When Al4Hf2C5(0001) (space group R-3m, no. 166) is calculated with DFT (PBEsol), the γ_surf is 1.2 J/m^2. We ran HSE06 hybrid DFT on SnCd8Be7Si16As32 (space group I-4, no. 82) and found that its computed bandgap energy is 0.2 eV.